GaInSb₂ system under study by VASP (mBJ) → second-order radiative rate coefficient B 0.240 10⁻¹⁰ cm³/s, log10 of the direct eeh Auger coefficient -26.05 cm⁶/s, energy offset of the lowest satellite valley (X or L) 0.333 eV